{"formula": "HfZrN2", "sg": "P4/mmm", "case": "(110) surface, 4.5 Å film", "xc": "rVV10", "DOS within ~0.2 eV of E_F [states/eV per atom]": 0.515}